DFT results

r2SCAN meta-GGA predicts that CuO (I4/m) has a me* in the ab plane of 1.4 m_0 and an effective mass of electrons along the crystallographic c axis of 0.99 m_0.

r²SCAN+U predicts that C2FeMgO6 (P-1) has a me* at 12° from [110] of 5.7 m_0, a me* at 21° from [011] of 6.5 m_0 and a me* at 28° from [1−10] of 13 m_0.

r2SCAN meta-GGA gives KTiIO6 (P312) a me* in the ab plane of 0.69 m_0 and an effective mass of electrons along the crystallographic c axis of 6.3 m_0.

r2SCAN meta-GGA gives Ba7F2H12 (P-6) a me* in the ab plane of 2.4 m_0 and an effective mass of electrons along the crystallographic c axis of 0.77 m_0.

r2SCAN meta-GGA predicts that BaO6S2Sr (C2/c) has an electron effective mass m* along a direction tilted 5° from the reciprocal axis a* of 1.3 m_0, an effective electron mass at 5° to the c direction of 3.3 m_0 and a conduction-band effective mass along b of 3.7 m_0.

r2SCAN meta-GGA predicts that AgAlO6Si2 (C2/c) has an electron m* at 12° relative to the a–b plane normal of 0.54 m_0, a conduction-band effective mass along b of 0.66 m_0 and an electron effective mass at 12° from the a axis of 0.69 m_0.

r2SCAN meta-GGA gives Li2P2Se6 (C2/m) an electron effective mass m* along a direction tilted 9° from the reciprocal axis a* of 1.0 m_0, a conduction-band effective mass along b of 1.1 m_0 and an effective electron mass at 9° to the c direction of 4.6 m_0.

r2SCAN meta-GGA gives BiNa3Pu2S6 (C2/m) an a-axis electron effective mass of 9.4 m_0 and a conduction-band effective mass along b of 22 m_0.

r²SCAN+rVV10 predicts that As2BCs2Na (C2/m) has a me* at 9° from [10−1] of 0.38 m_0, a me* at 9° from [101] of 0.68 m_0 and a conduction-band effective mass along b of 1.0 m_0.

r2SCAN meta-GGA predicts that Al2Ga3P3S3 (Pmm2) has an effective mass of electrons along the crystallographic c axis of 0.40 m_0, a conduction-band effective mass along b of 0.49 m_0 and an a-axis electron effective mass of 0.75 m_0.

r2SCAN meta-GGA predicts that Cl6LiSc2 (R3) has a me* in the ab plane of 6.0 m_0 and an effective mass of electrons along the crystallographic c axis of 6.0 m_0.

r2SCAN meta-GGA predicts that Ag2Ga2S3Se (C2) has an electron effective mass m* along a direction tilted 23° from the reciprocal axis a* of 0.16 m_0, a conduction-band effective mass along b of 0.17 m_0 and an effective electron mass at 23° to the c direction of 0.18 m_0.

r²SCAN+rVV10 predicts that C22H22CoN8O6S2 (P-1) has a me* at 8° from [1−11] of 22 m_0.

r²SCAN+U predicts that Cr2O12S3 (R-3) has a me* in the ab plane of 4.7 m_0 and an effective mass of electrons along the crystallographic c axis of 3.8 m_0.

r²SCAN+U predicts that Cr3MgO13P3 (P21/m) has an a-axis electron effective mass of 1.4 m_0 and a conduction-band effective mass along b of 13 m_0.

r2SCAN meta-GGA predicts that NpCm2N4 (Pbam) has an effective mass of electrons along the crystallographic c axis of 0.64 m_0, an a-axis electron effective mass of 0.65 m_0 and a conduction-band effective mass along b of 2.5 m_0.

r2SCAN meta-GGA gives Li4AsF (Cmc21) an effective mass of electrons along the crystallographic c axis of 0.39 m_0, an a-axis electron effective mass of 0.47 m_0 and a conduction-band effective mass along b of 1.2 m_0.

r2SCAN meta-GGA gives B6O (R-3m) a me* in the ab plane of 0.37 m_0 and an effective mass of electrons along the crystallographic c axis of 0.28 m_0.

r2SCAN meta-GGA gives AgH3C5O3S (P-1) a me* at 15° from [110] of 4.0 m_0, a me* at 7° from [1−10] of 6.5 m_0 and an electron m* at 3° relative to the a–b plane normal of 38 m_0.

r2SCAN meta-GGA predicts that LaWN3 (C2/c) has an effective electron mass at 5° to the c direction of 1.2 m_0, a conduction-band effective mass along b of 3.8 m_0 and an electron effective mass m* along a direction tilted 5° from the reciprocal axis a* of 4.7 m_0.

r2SCAN meta-GGA gives AgNaSe (Pnma) a conduction-band effective mass along b of 0.10 m_0, an a-axis electron effective mass of 0.11 m_0 and an effective mass of electrons along the crystallographic c axis of 0.16 m_0.

r2SCAN meta-GGA predicts that Ca3O12Sn4Sr (Pm) has an effective electron mass at 2° to the c direction of 0.38 m_0, a conduction-band effective mass along b of 0.42 m_0 and an electron effective mass m* along a direction tilted 2° from the reciprocal axis a* of 0.45 m_0.

r²SCAN+rVV10 gives Cd2Cl7Cs2Rb (I4/mmm) a me* in the ab plane of 0.35 m_0 and an effective mass of electrons along the crystallographic c axis of 1.7 m_0.

r²SCAN+U predicts that Ra2CuMn(P2O7)2 (P1) has an a-axis electron effective mass of 10 m_0.

r²SCAN+rVV10 predicts that C9H14Br5Cu2N (P-1) has a me* at 4° from [1−1−1] of 7.0 m_0 and a me* at 19° from [101] of 37 m_0.

r2SCAN meta-GGA gives Cu6GeSe8W (P63mc) a me* in the ab plane of 0.17 m_0 and an effective mass of electrons along the crystallographic c axis of 0.22 m_0.

r2SCAN meta-GGA predicts that BaF7SbZn (P21/c) has an electron effective mass at 7° from the a axis of 2.1 m_0, a conduction-band effective mass along b of 9.7 m_0 and an electron m* at 7° relative to the a–b plane normal of 19 m_0.

r²SCAN+rVV10 predicts that LaHP2O7·3H2O (Aea2) has an a-axis electron effective mass of 12 m_0, an effective mass of electrons along the crystallographic c axis of 12 m_0 and a conduction-band effective mass along b of 34 m_0.

r2SCAN meta-GGA predicts that AcBa2IrO6 (C2/m) has a conduction-band effective mass along b of 2.9 m_0, an effective electron mass at 5° to the c direction of 5.2 m_0 and an electron effective mass m* along a direction tilted 5° from the reciprocal axis a* of 8.7 m_0.

r²SCAN+U predicts that FeO7P2 (Cc) has an electron effective mass along [101] of 6.2 m_0 and a conduction-band effective mass along b of 32 m_0.

r2SCAN meta-GGA gives AgGdO8W2 (C2/m) an electron effective mass m* along a direction tilted 6° from the reciprocal axis a* of 1.1 m_0, a conduction-band effective mass along b of 3.2 m_0 and an effective electron mass at 6° to the c direction of 4.5 m_0.

r²SCAN+rVV10 gives Br5LaNaRb (C2/c) an effective mass of electrons along the crystallographic c axis of 38 m_0.